formula, system, method, remark, "shortest distance across the site, Si-Si (charge state 0) [Å]"
a regular Si-Si bond near the interface of SiO2 on Si(001) under 1.5% biaxial tension, "1.5 Å into the Si from interface 1, at a site bonded to 1 O + 3 Si", HSE06, one site in one model, 2.33